Relaxed structures from a DFT study of acetic acid adsorbed on InP(100)-(2×2), ending in P dimers with one H each

They can include metastable forms and reference structures, such as a clean host or a free molecule. Learned potentials proposed many of the starting structures, and made any amorphous part.

A slab (C2H12In32O2P40), relaxed in r2SCAN+rVV10 with the first 36 atoms held:
88
Lattice="11.7716 0 0 0 11.7716 0 0 0 35" pbc="T T F"
H 9.888 3.954 5
H 4.827 4.875 5
H 4.002 9.84 5
H 10.713 10.761 5
P 0.841 0.858 5.992
P 7.988 2.084 5.992
P 6.727 6.744 5.992
P 2.102 7.97 5.992
P 9.548 3.659 6.342
P 5.167 5.169 6.342
P 3.662 9.545 6.342
P 11.052 11.055 6.342
In 8.865 0.208 7.516
In 11.735 2.735 7.516
In 6.096 2.969 7.502
In 8.619 5.86 7.502
In 2.979 6.093 7.516
In 5.849 8.621 7.516
In 0.21 8.854 7.502
In 2.733 11.746 7.502
P 4.414 1.472 8.81
P 10.3 7.357 8.81
P 1.472 4.414 8.851
P 7.357 10.3 8.851
P 7.357 4.414 9.139
P 1.472 10.3 9.139
P 10.3 1.472 9.177
P 4.414 7.357 9.177
In 0 0 10.48
In 5.886 0 10.48
In 2.943 2.943 10.48
In 8.829 2.943 10.48
In 0 5.886 10.48
In 5.886 5.886 10.48
In 2.943 8.829 10.48
In 8.829 8.829 10.48
P 4.461 4.348 11.943
P 10.25 4.484 11.941
P 10.354 10.231 11.949
P 1.542 1.416 11.958
P 7.286 1.524 11.955
P 7.424 7.31 11.951
P 1.405 7.411 11.963
P 4.362 10.365 11.952
In 0.005 2.959 13.248
In 8.825 11.758 13.249
In 2.946 5.876 13.261
In 5.88 8.832 13.261
In 2.968 0.004 13.592
In 5.856 2.942 13.578
In 8.854 5.897 13.571
In 11.747 8.825 13.593
P 10.285 1.49 14.624
P 1.467 4.417 14.659
P 4.459 7.308 14.655
P 7.354 10.3 14.655
P 7.357 4.426 15.088
P 1.476 10.297 15.141
P 4.406 1.482 15.181
P 10.296 7.356 15.177
In 11.703 0.265 16.328
In 8.864 2.746 16.342
In 3.019 8.552 16.323
In 2.679 3.017 16.381
In 0.245 5.82 16.375
In 5.862 6.069 16.434
In 8.57 8.89 16.366
In 6.107 11.691 16.358
P 11.03 3.663 17.533
P 5.152 9.538 17.528
P 9.566 11.044 17.522
P 3.653 5.169 17.551
P 8.004 0.835 17.821
P 0.818 2.097 17.893
P 2.098 6.74 17.892
P 6.725 7.995 17.902
O 7.017 4.158 18.38
H 10.692 3.983 18.871
H 3.958 4.832 18.892
H 4.808 9.867 18.861
H 9.889 10.745 18.867
H 7.688 2.256 19.544
C 7.034 4.046 19.598
H 6.336 6.017 20.017
O 7.446 2.948 20.216
C 6.594 5.108 20.553
H 5.736 4.745 21.122
H 7.39 5.306 21.271

A slab (C2H12In32O2P40), relaxed in r2SCAN+rVV10 with the first 36 atoms held:
88
Lattice="11.7716 0 0 0 11.7716 0 0 0 35" pbc="T T F"
H 9.888 3.954 5
H 4.827 4.875 5
H 4.002 9.84 5
H 10.713 10.761 5
P 0.841 0.858 5.992
P 7.988 2.084 5.992
P 6.727 6.744 5.992
P 2.102 7.97 5.992
P 9.548 3.659 6.342
P 5.167 5.169 6.342
P 3.662 9.545 6.342
P 11.052 11.055 6.342
In 8.865 0.208 7.516
In 11.735 2.735 7.516
In 6.096 2.969 7.502
In 8.619 5.86 7.502
In 2.979 6.093 7.516
In 5.849 8.621 7.516
In 0.21 8.854 7.502
In 2.733 11.746 7.502
P 4.414 1.472 8.81
P 10.3 7.357 8.81
P 1.472 4.414 8.851
P 7.357 10.3 8.851
P 7.357 4.414 9.139
P 1.472 10.3 9.139
P 10.3 1.472 9.177
P 4.414 7.357 9.177
In 0 0 10.48
In 5.886 0 10.48
In 2.943 2.943 10.48
In 8.829 2.943 10.48
In 0 5.886 10.48
In 5.886 5.886 10.48
In 2.943 8.829 10.48
In 8.829 8.829 10.48
P 4.462 4.348 11.943
P 10.25 4.483 11.941
P 10.354 10.231 11.949
P 1.542 1.416 11.958
P 7.286 1.524 11.955
P 7.425 7.31 11.951
P 1.405 7.411 11.963
P 4.362 10.365 11.952
In 0.005 2.959 13.248
In 8.826 11.759 13.249
In 2.946 5.875 13.261
In 5.881 8.832 13.261
In 2.968 0.004 13.592
In 5.856 2.942 13.578
In 8.855 5.897 13.571
In 11.747 8.825 13.593
P 10.284 1.491 14.626
P 1.468 4.417 14.659
P 4.459 7.309 14.654
P 7.355 10.3 14.655
P 7.357 4.425 15.088
P 1.476 10.297 15.141
P 4.407 1.482 15.181
P 10.296 7.355 15.177
In 11.703 0.266 16.327
In 8.864 2.746 16.345
In 3.019 8.552 16.323
In 2.68 3.016 16.381
In 0.247 5.819 16.376
In 5.863 6.07 16.431
In 8.571 8.89 16.366
In 6.107 11.691 16.358
P 11.031 3.663 17.535
P 5.153 9.537 17.527
P 9.567 11.043 17.522
P 3.655 5.168 17.551
P 8.005 0.833 17.823
P 0.818 2.097 17.893
P 2.1 6.739 17.892
P 6.726 7.995 17.901
O 7.043 4.162 18.384
H 10.694 3.984 18.872
H 3.962 4.832 18.891
H 4.809 9.866 18.861
H 9.89 10.744 18.867
H 7.709 2.258 19.547
C 7.062 4.051 19.602
H 6.385 6.028 20.023
O 7.473 2.951 20.22
C 6.625 5.113 20.557
H 5.755 4.758 21.112
H 7.413 5.296 21.288

A slab (C2H12In32O2P40), relaxed in r2SCAN+rVV10 with the first 36 atoms held:
88
Lattice="11.7716 0 0 0 11.7716 0 0 0 35" pbc="T T F"
H 9.888 3.954 5
H 4.827 4.875 5
H 4.002 9.84 5
H 10.713 10.761 5
P 0.841 0.858 5.992
P 7.988 2.084 5.992
P 6.727 6.744 5.992
P 2.102 7.97 5.992
P 9.548 3.659 6.342
P 5.167 5.169 6.342
P 3.662 9.545 6.342
P 11.052 11.055 6.342
In 8.865 0.208 7.516
In 11.735 2.735 7.516
In 6.096 2.969 7.502
In 8.619 5.86 7.502
In 2.979 6.093 7.516
In 5.849 8.621 7.516
In 0.21 8.854 7.502
In 2.733 11.746 7.502
P 4.414 1.472 8.81
P 10.3 7.357 8.81
P 1.472 4.414 8.851
P 7.357 10.3 8.851
P 7.357 4.414 9.139
P 1.472 10.3 9.139
P 10.3 1.472 9.177
P 4.414 7.357 9.177
In 0 0 10.48
In 5.886 0 10.48
In 2.943 2.943 10.48
In 8.829 2.943 10.48
In 0 5.886 10.48
In 5.886 5.886 10.48
In 2.943 8.829 10.48
In 8.829 8.829 10.48
P 4.462 4.348 11.943
P 10.251 4.483 11.942
P 10.354 10.231 11.949
P 1.542 1.416 11.958
P 7.286 1.524 11.955
P 7.425 7.31 11.951
P 1.405 7.411 11.963
P 4.362 10.365 11.952
In 0.005 2.959 13.249
In 8.827 11.759 13.249
In 2.946 5.875 13.261
In 5.881 8.832 13.261
In 2.968 0.004 13.592
In 5.856 2.942 13.578
In 8.855 5.897 13.571
In 11.748 8.825 13.593
P 10.284 1.492 14.626
P 1.469 4.417 14.66
P 4.458 7.31 14.653
P 7.355 10.301 14.654
P 7.357 4.426 15.088
P 1.476 10.298 15.141
P 4.407 1.482 15.18
P 10.297 7.355 15.177
In 11.704 0.267 16.327
In 8.864 2.748 16.346
In 3.019 8.553 16.323
In 2.681 3.017 16.383
In 0.248 5.82 16.376
In 5.863 6.072 16.43
In 8.572 8.89 16.365
In 6.107 11.691 16.358
P 11.031 3.664 17.535
P 5.152 9.539 17.527
P 9.567 11.044 17.521
P 3.657 5.169 17.552
P 8.005 0.833 17.822
P 0.818 2.097 17.893
P 2.102 6.74 17.892
P 6.725 7.996 17.9
O 7.054 4.166 18.384
H 10.694 3.985 18.872
H 3.966 4.836 18.892
H 4.809 9.868 18.86
H 9.89 10.745 18.866
H 7.728 2.262 19.543
C 7.096 4.06 19.602
H 6.427 6.04 20.026
O 7.51 2.96 20.216
C 6.691 5.132 20.561
H 5.845 4.78 21.155
H 7.507 5.327 21.257
